DFT results

[PBEsol on HSE06 geometries] β-Si3N4 (P63/m), Al on Si's site next to interstitial O, charge +1, spin 1, about C1 symmetry, nucleus: N with 3 Si at 1.74 to 1.76 Å, 2.8 Å from the atom with the most spin: ¹⁴N isotropic hyperfine coupling constant = 2.48 MHz, ¹⁴N anisotropic hyperfine constant b (A∥ = a + 2b) = 3.00 MHz, ¹⁴N NQCC = -1.22 MHz, spin-up minus spin-down electron count in the atom's Voronoi cell = 0.116 electrons